HfVS4 (P21/c) by r2SCAN (remark: doubtful: it includes the strain energy of another functional's geometry) => formation energy -1.27 eV per atom
NaLaBiI (P4/mmm) by LDA => formation energy -1.18 eV per atom
KLaSn<sub>2</sub>O<sub>6</sub> (P4/mmm) by PBEsol => formation energy -2.24 eV per atom
PtAg<sub>2</sub>Ir<sub>3</sub> (P4mm) by LDA => formation energy 0.08 eV per atom
W<sub>2</sub>NbReS<sub>8</sub> (P3m1) by SevenNet-l3i5 (machine-learned potential) (remark: doubtful: it includes the strain energy of another functional's geometry) => formation energy -0.71 eV per atom
ordered CdS<sub>0.5</sub>Se<sub>0.25</sub>Te<sub>0.25</sub> (P3m1) by LDA => formation energy -0.53 eV per atom
tantalum carbide (P-62m) by vdW-DF-cx => formation energy -0.20 eV per atom; vs observed: TaC (cubic, Fm-3m): formation enthalpy = -143.1 kJ/mol, or -0.7416 eV/atom (298 K)
Ge<sub>2</sub>V<sub>2</sub>Te<sub>5</sub> (P-3m1) by RPBE (remark: doubtful: it includes the strain energy of another functional's geometry) => formation energy -0.08 eV per atom
NiCoSi (F-43m) by LDA => formation energy -0.16 eV per atom
sodium thioarsenate (P-42<sub>1</sub>c) by PBEsol (remark: doubtful: it includes the strain energy of another functional's geometry) => formation energy -0.77 eV per atom
rock-salt zinc sulphide by PBE+D3(BJ) (remark: doubtful: it includes the strain energy of another functional's geometry) => formation energy -0.67 eV per atom; vs observed: ZnS (sphalerite, F-43m): formation enthalpy = -1.051 eV/atom (298 K)
CrNb2CN2 (Imm2) by MACE-MPA-0 (machine-learned potential) => formation energy -0.63 eV per atom